First-principles data

With r2SCAN-D4//PBE0-D3(BJ), we obtain for the gas-phase reaction Al(CH3CH(CH2)CH3)Cl2 → Al(CH3CH(CH2)CH3)Cl + Cl (remark: not checked against measurements) a ΔH_rxn at 298 K of 488.0 kJ mol⁻¹.

With RPBE//r2SCAN+rVV10, we obtain for the reaction O-H* + AlMe2Cl → O-AlMeCl* + CH4 (first ligand exchange) on amorphous Ta2O5 with 4.7 OH/nm² (1.27 nm² slab cell) (remark: not checked against measurements; includes a rearrangement after desorption; one patch of a glass that a learned potential made) an energy of desorption of the gaseous product of -0.79 eV.

Calculations on H bound to the Ta vacancy in Ta2C (space group P-3m1) with RPBE on rescaled r2SCAN geometries (remark: not checked against measurements) yield a log10 of the vacancy-to-host-atom ratio at which half of the hydrogen is trapped at 100 °C of -11.1, a log10 of the vacancy-to-host-atom ratio at which half of the hydrogen is trapped at 400 °C of -6.1 and a log10 of the vacancy-to-host-atom ratio at which half of the hydrogen is trapped at 800 °C of -3.8.

With HSE06 (relaxed in HSE06), we obtain for interstitial H in amorphous InGaZnO4 (cooled at 270 K/ps) (168-atom sample no. 4) (remark: a learned potential made the glass; not checked against measurements; the RPA puts such levels lower in energy) an E_CBM − ε(+1/-1) for the lowest-energy site at each q (hydride only at q = -1) of -0.72 eV and a trap depth below E_C of the (+1/-1) level, with the energetically preferred site taken for each charge of -0.29 eV.

With r2SCAN-D4//ωB97X-D3(BJ), we obtain for the gas-phase dissociative electron attachment e⁻ + SnCl(OH) → Sn(OH)⁻ + Cl (remark: not checked against measurements) a 0 K thermochemical threshold energy of 3.23 eV.

Calculations on the reaction GeH4(g) → GeH3* + H* (dissociative adsorption; GeH3 goes to the N atom and H to the Ga atom) at two bonded surface atoms (bare Ga and bare N) on clean (10-10) face of GaN (1.32 nm² slab cell) with ωB97M-V//r2SCAN+rVV10 (remark: r2SCAN+rVV10 missed its lab check on barriers) yield a forward reaction barrier from the adsorbed state of 0.45 eV, a transition-state energy relative to the separated reactants of -0.01 eV, a reverse activation barrier E_a(rev) of 2.08 eV and an E_a,overall (largest energy increase from any state to a later one) of 0.45 eV.

With r2SCAN with semicore states, we obtain for an O atom (bonded to 3 In and 2 Zn at 2.10 to 2.29 Å) in amorphous In-Ga-Zn-O (In:Ga:Zn = 5:1:6) (undefected host, quenched structure no. 4) (remark: such values missed their lab check; a learned potential made the glass) a C_Q(¹⁷O) of -1.40 MHz.

With HSE06 ΔSCF on r2SCAN geometries, we obtain for substitutional In on the Hf site paired with an O vacancy in m-HfO2 (charge +1, on the O site with 3 Hf at 2.04 to 2.14 Å, atom: O with 2 Hf at 2.00 to 2.11 Å and 1 In at 2.15 Å, 2.2 Å from the defect) (remark: such values missed their lab check) an O 1s core-level shift relative to the same site in the perfect crystal of 0.30 eV and an O 1s core-level shift with respect to the site-averaged pristine bulk value of 0.04 eV.